DFT results

## Bi2Sb2SeSTe4 (Cm)
MACE-MPA-0 (machine-learned potential) results
volume: 33.5 Å³ per atom